lone Pd atom on free-standing graphene with a single C vacancy, strained by +4% biaxially
functional: HSE06+rVV10 on r2SCAN+rVV10 geometries
remark: the same calculation in r2SCAN+rVV10 missed its lab check
E_bind at the most favourable binding site, free-atom reference, positive when bound: 6.04 eV
energy change from an adatom on the pristine sheet to the most stable site: -4.60 eV

one tantalum atom on an unsupported 1T-phase TiS2 monolayer with one sulfur vacancy on the upper side
functional: RPBE on r2SCAN+rVV10 geometries
remark: the same calculation in r2SCAN+rVV10 missed its lab check; the atom pulls one of the sheet's from its place
E_bind at the most favourable binding site, free-atom reference, positive when bound: 6.35 eV
transition-state energy relative to the isolated atom, for passage through the sheet: -4.60 eV
energy change from an adatom on the pristine sheet to the most stable site: -0.40 eV
energy change from an adatom on the pristine sheet to the transition state for crossing the sheet: 1.34 eV

one niobium atom on an unsupported 1T-phase PtS2 monolayer with one sulfur vacancy on the upper side
functional: rev-vdW-DF2 on r2SCAN+rVV10 geometries
remark: the same calculation in r2SCAN+rVV10 missed its lab check; a lower state that displaces an atom of the sheet isn't counted
E_bind at the most favourable binding site, free-atom reference, positive when bound: 7.01 eV

isolated indium atom on a free-standing hexagonal BN monolayer with a quadruple vacancy, formed by removing one N atom and the three atoms bonded to it
functional: HSE06+rVV10 on r2SCAN+rVV10 geometries
remark: the same calculation in r2SCAN+rVV10 missed its lab check
E_bind at the most favourable binding site, free-atom reference, positive when bound: 6.03 eV
energy change from an adatom on the pristine sheet to the most stable site: -5.73 eV

isolated Ti atom on substrate-free 1T-PtS2 single layer with a cross-layer S vacancy pair on nearest-neighbour top and bottom sites
functional: RPBE on r2SCAN+rVV10 geometries
remark: the same calculation in r2SCAN+rVV10 missed its lab check; the empty opening is metastable; a lower state that displaces an atom of the sheet isn't counted
E_bind at the most favourable binding site, free-atom reference, positive when bound: 5.42 eV

one Mo adatom on 2% biaxially tensile-strained free-standing monolayer 1H-MoS2 with two S vacancies, one on each face, as near as they can be
functional: HSE06+rVV10 on r2SCAN+rVV10 geometries
remark: the same calculation in r2SCAN+rVV10 missed its lab check
E_bind at the most favourable binding site, free-atom reference, positive when bound: 4.30 eV
transition-state energy relative to the isolated atom, for passage through the sheet: -2.50 eV
energy change from an adatom on the pristine sheet to the most stable site: -2.82 eV
energy change from an adatom on the pristine sheet to the transition state for crossing the sheet: -1.02 eV

single Ag atom on freestanding 1H-phase MoS2 monolayer with two S vacancies on opposite faces at nearest sites
functional: RPBE on r2SCAN+rVV10 geometries
remark: the same calculation in r2SCAN+rVV10 missed its lab check
E_bind at the most favourable binding site, free-atom reference, positive when bound: 1.37 eV
transition-state energy relative to the isolated atom, for passage through the sheet: 3.27 eV
energy change from an adatom on the pristine sheet to the most stable site: -1.21 eV
energy change from an adatom on the pristine sheet to the transition state for crossing the sheet: 3.42 eV

Cu (No. 225), W_Cu–P_Cu defect pair, supercell size: 108 sites
functional: r²SCAN
remark: this method missed its lab check on indium's pairs in Cu and Ag
binding energy of the lowest-energy configuration found (positive = attractive): 0.377 eV

one nickel atom on an unsupported 1T-phase PtS2 monolayer with one sulfur vacancy on the upper side
functional: rev-vdW-DF2 on r2SCAN+rVV10 geometries
remark: the same calculation in r2SCAN+rVV10 missed its lab check
E_bind at the most favourable binding site, free-atom reference, positive when bound: 4.56 eV
transition-state energy relative to the isolated atom, for passage through the sheet: -2.18 eV
energy change from an adatom on the pristine sheet to the most stable site: -1.39 eV
energy change from an adatom on the pristine sheet to the transition state for crossing the sheet: 0.99 eV

one Sb atom on free-standing pristine monolayer GaS
functional: rev-vdW-DF2 on r2SCAN+rVV10 geometries
remark: the same calculation in r2SCAN+rVV10 missed its lab check
E_bind at the most favourable binding site, free-atom reference, positive when bound: 0.22 eV
transition-state energy relative to the isolated atom, for passage through the sheet: 2.23 eV

single-atom Mn on a free-standing graphene monolayer with a 4-atom vacancy (central C + 3 first neighbours)
functional: RPBE on r2SCAN+rVV10 geometries
remark: the same calculation in r2SCAN+rVV10 missed its lab check
E_bind at the most favourable binding site, free-atom reference, positive when bound: 2.43 eV
energy change from an adatom on the pristine sheet to the most stable site: -2.66 eV

one Co atom on free-standing monolayer h-BN with a four-atom hole (one N and its three neighbours) whose 6 rim atoms are replaced by O
functional: rev-vdW-DF2 on r2SCAN+rVV10 geometries
remark: the same calculation in r2SCAN+rVV10 missed its lab check
E_bind at the most favourable binding site, free-atom reference, positive when bound: 0.48 eV
transition-state energy relative to the isolated atom, for passage through the sheet: -0.03 eV
energy change from an adatom on the pristine sheet to the most stable site: 0.07 eV
energy change from an adatom on the pristine sheet to the transition state for crossing the sheet: 0.53 eV

Mo (Im-3m), Ti-H pair (Ti on Mo's site and interstitial H), 108-site supercell
functional: RPBE on rescaled r2SCAN geometries
remark: not checked against measurements
binding energy of the lowest-energy configuration found (positive = attractive): 0.212 eV

isolated Sn atom on free-standing monolayer 1H-MoS2 with one ring bounded by three vacant S columns
functional: rev-vdW-DF2 on r2SCAN+rVV10 geometries
remark: the same calculation in r2SCAN+rVV10 missed its lab check
E_bind at the most favourable binding site, free-atom reference, positive when bound: 4.75 eV
transition-state energy relative to the isolated atom, for passage through the sheet: -2.54 eV
energy change from an adatom on the pristine sheet to the most stable site: -3.54 eV
energy change from an adatom on the pristine sheet to the transition state for crossing the sheet: -1.33 eV

one W atom on free-standing pristine monolayer h-BN, at 6% biaxial tension
functional: rev-vdW-DF2 on r2SCAN+rVV10 geometries
remark: the same calculation in r2SCAN+rVV10 missed its lab check
E_bind at the most favourable binding site, free-atom reference, positive when bound: 0.50 eV
transition-state energy relative to the isolated atom, for passage through the sheet: 0.98 eV

Ru (No. 194), pair of hydrogen interstitials, 96-site cell, pair separation 4.25 Å, no common host neighbours, 6 Ru neighbours per H
functional: PBEsol on rescaled r2SCAN geometries
remark: not checked against measurements
E_bind (> 0 attractive, < 0 repulsive): 0.005 eV

one Al atom on free-standing pristine monolayer 1H-WSe2, at 6% biaxial tension
functional: rev-vdW-DF2 on r2SCAN+rVV10 geometries
remark: the same calculation in r2SCAN+rVV10 missed its lab check
E_bind at the most favourable binding site, free-atom reference, positive when bound: 2.15 eV
transition-state energy relative to the isolated atom, for passage through the sheet: -0.35 eV

isolated In atom on substrate-free 1T-PtSe2 single layer with a cross-layer Se vacancy pair on nearest-neighbour top and bottom sites
functional: HSE06+rVV10 on r2SCAN+rVV10 geometries
remark: the same calculation in r2SCAN+rVV10 missed its lab check; may not be converged
E_bind at the most favourable binding site, free-atom reference, positive when bound: 3.67 eV
transition-state energy relative to the isolated atom, for passage through the sheet: -2.71 eV
energy change from an adatom on the pristine sheet to the most stable site: -1.96 eV
energy change from an adatom on the pristine sheet to the transition state for crossing the sheet: -0.99 eV

single In atom on freestanding pristine monolayer MoSe2 in the 1H phase
functional: HSE06+rVV10 on r2SCAN+rVV10 geometries
remark: the same calculation in r2SCAN+rVV10 missed its lab check
E_bind at the most favourable binding site, free-atom reference, positive when bound: 1.32 eV
transition-state energy relative to the isolated atom, for passage through the sheet: 3.15 eV

one Sn atom on free-standing monolayer 1H-MoSe2 with two Se vacancies, one in each face and as close as they can be
functional: rev-vdW-DF2 on r2SCAN+rVV10 geometries
remark: the same calculation in r2SCAN+rVV10 missed its lab check
E_bind at the most favourable binding site, free-atom reference, positive when bound: 3.09 eV
transition-state energy relative to the isolated atom, for passage through the sheet: -0.55 eV
energy change from an adatom on the pristine sheet to the most stable site: -1.98 eV
energy change from an adatom on the pristine sheet to the transition state for crossing the sheet: 0.56 eV

one In atom on free-standing graphene with a divacancy
functional: HSE06+rVV10 on r2SCAN+rVV10 geometries
remark: the same calculation in r2SCAN+rVV10 missed its lab check
E_bind at the most favourable binding site, free-atom reference, positive when bound: 2.49 eV
transition-state energy relative to the isolated atom, for passage through the sheet: -1.22 eV
energy change from an adatom on the pristine sheet to the most stable site: -1.55 eV
energy change from an adatom on the pristine sheet to the transition state for crossing the sheet: -0.28 eV

one V atom on defect-free freestanding single-layer 1T-HfSe2
functional: r2SCAN+rVV10
remark: this method missed its lab check; may not be converged
E_bind at the most favourable binding site, free-atom reference, positive when bound: 3.00 eV
transition-state energy relative to the isolated atom, for passage through the sheet: -0.76 eV
adsorption energy at the most stable site relative to bulk V, negative if more stable than the bulk: 1.91 eV
relative energy of the pass-through transition state (zero: V atom in its bulk): 4.15 eV

isolated Mo atom on substrate-free 1T-HfS2 single layer with a cross-layer S vacancy pair on nearest-neighbour top and bottom sites
functional: RPBE on r2SCAN+rVV10 geometries
remark: the same calculation in r2SCAN+rVV10 missed its lab check; may not be converged
E_bind at the most favourable binding site, free-atom reference, positive when bound: 3.61 eV
transition-state energy relative to the isolated atom, for passage through the sheet: -2.04 eV
energy change from an adatom on the pristine sheet to the most stable site: -0.51 eV
energy change from an adatom on the pristine sheet to the transition state for crossing the sheet: 1.06 eV

one Nb atom on free-standing pristine monolayer 1T-ZrS2
functional: HSE06+rVV10 on r2SCAN+rVV10 geometries
remark: the same calculation in r2SCAN+rVV10 missed its lab check; may not be converged
E_bind at the most favourable binding site, free-atom reference, positive when bound: 5.02 eV
transition-state energy relative to the isolated atom, for passage through the sheet: -2.43 eV

single Zn adatom on a free-standing h-BN monolayer containing a single N vacancy
functional: rev-vdW-DF2 on r2SCAN+rVV10 geometries
remark: the same calculation in r2SCAN+rVV10 missed its lab check
E_bind at the most favourable binding site, free-atom reference, positive when bound: 0.31 eV
transition-state energy relative to the isolated atom, for passage through the sheet: 3.29 eV
energy change from an adatom on the pristine sheet to the most stable site: -0.19 eV
energy change from an adatom on the pristine sheet to the transition state for crossing the sheet: 3.41 eV

one Sb atom on free-standing pristine monolayer 1T-HfSe2
functional: RPBE on r2SCAN+rVV10 geometries
remark: the same calculation in r2SCAN+rVV10 missed its lab check; may not be converged
E_bind at the most favourable binding site, free-atom reference, positive when bound: 0.03 eV
transition-state energy relative to the isolated atom, for passage through the sheet: 2.27 eV

one Fe atom on free-standing monolayer 1T-HfS2 with one S vacancy in the upper face
functional: r2SCAN+rVV10
remark: this method missed its lab check
E_bind at the most favourable binding site, free-atom reference, positive when bound: 3.84 eV
transition-state energy relative to the isolated atom, for passage through the sheet: -2.14 eV
adsorption energy at the most stable site relative to bulk Fe, negative if more stable than the bulk: 1.05 eV
relative energy of the pass-through transition state (zero: Fe atom in its bulk): 2.75 eV
energy change from an adatom on the pristine sheet to the most stable site: -0.23 eV
energy change from an adatom on the pristine sheet to the transition state for crossing the sheet: 1.47 eV

one Zr atom on free-standing monolayer graphene with a V2 defect singly H-terminated at all 4 rim sites
functional: HSE06+rVV10 on r2SCAN+rVV10 geometries
remark: the same calculation in r2SCAN+rVV10 missed its lab check; a lower state that displaces an atom of the sheet isn't counted
E_bind at the most favourable binding site, free-atom reference, positive when bound: 3.80 eV
energy change from an adatom on the pristine sheet to the most stable site: -1.79 eV

one iron atom on free-standing monolayer 1H-MoSe2 with oxygen in place of one selenium of the upper face
functional: r2SCAN+rVV10
remark: this method missed its lab check
E_bind at the most favourable binding site, free-atom reference, positive when bound: 1.95 eV
transition-state energy relative to the isolated atom, for passage through the sheet: -0.67 eV
adsorption energy at the most stable site relative to bulk Fe, negative if more stable than the bulk: 2.93 eV
relative energy of the pass-through transition state (zero: Fe atom in its bulk): 4.21 eV
energy change from an adatom on the pristine sheet to the most stable site: -0.28 eV
energy change from an adatom on the pristine sheet to the transition state for crossing the sheet: 1.00 eV

one Pb atom on defect-free freestanding single-layer 1T-HfS2
functional: r2SCAN+rVV10
remark: this method missed its lab check
E_bind at the most favourable binding site, free-atom reference, positive when bound: 1.84 eV
adsorption energy at the most stable site relative to bulk Pb, negative if more stable than the bulk: 1.26 eV

one Rh atom on defect-free freestanding single-layer 1T-PtS2
functional: r2SCAN+rVV10
remark: this method missed its lab check
E_bind at the most favourable binding site, free-atom reference, positive when bound: 3.07 eV
adsorption energy at the most stable site relative to bulk Rh, negative if more stable than the bulk: 2.72 eV

Ga single atom + V_Se(top) in free-standing 1H-MoSe2 monolayer
functional: rev-vdW-DF2 on r2SCAN+rVV10 geometries
remark: the same calculation in r2SCAN+rVV10 missed its lab check
E_bind at the most favourable binding site, free-atom reference, positive when bound: 2.25 eV
transition-state energy relative to the isolated atom, for passage through the sheet: 1.39 eV
energy change from an adatom on the pristine sheet to the most stable site: -1.12 eV
energy change from an adatom on the pristine sheet to the transition state for crossing the sheet: 2.52 eV